Computed values

Crystal; Symmetry; Theory; Result
GaGeI3; Cmcm, #63; r²SCAN+rVV10; calculated bandgap energy 1.79 eV
MgFe4(PO4)4; P1; r²SCAN+U; "first-neighbor distance r(P–O) 1.50 Å; first-neighbor distance r(Fe–O) 1.87 Å; first-neighbor distance r(Mg–O) 1.94 Å"
LuSeAt; Pmmn, #59; r²SCAN+rVV10; CBM effective mass 0.76 m0
Cs3HgMn2Br9; R3m, #160; r²SCAN+U+rVV10 shifted to the HSE06 gap; "calculated offset of the absorption onset above the band gap 0.10 eV; lowest photon energy with direct absorption coefficient α_dir ≥ 10 μm⁻¹ 3.39 eV; direct absorption coefficient at 589 nm 0.00 per μm; ideal PCE at 0.5 μm absorber thickness (direct transitions only) 11.3 %"
Sr3Mn2ScO9; P-3m1, #164; r²SCAN+U; "G 105 GPa; Young's modulus 260 GPa; Poisson ratio (ν) 0.24; ρ 5.26 g/cm³; bulk modulus B 167 GPa; elastic anisotropy (universal index) 0.05"
Ca6Tl5Sn; Cmmm, #65; r²SCAN; "mean Ca Bader volume 15.6 Å³; mean Tl Bader volume 41.1 Å³; mean Sn Bader volume 45.1 Å³"
Rb6IBr2Cl3; C2/m, #12; r²SCAN+rVV10; energy separation between the two highest valence bands 0.19 eV
Ba2NF; P-3m1, #164; r²SCAN; "B/G 2.36; v_l 3.72 km s⁻¹; S-wave velocity V_S 1.93 km s⁻¹; mean sound velocity v_m 2.16 km s⁻¹; Debye temp. 229 K; minimum lattice thermal conductivity 0.53 W m⁻¹ K⁻¹"
C14H19NO2; P21, #4; r²SCAN+rVV10; energy separation between the two highest valence bands 0.17 eV
CuAu4Al; Cmmm; r²SCAN; density of states at the Fermi energy 0.30 per eV per atom
V2CrB2; P4/mbm, #127; r²SCAN; E_f -0.71 eV/atom
K2CaSnS4; I-42m, #121; r²SCAN+rVV10; "conduction-band effective mass parallel to the ab plane 0.56 m0; effective mass of electrons along the crystallographic c axis 0.46 m0"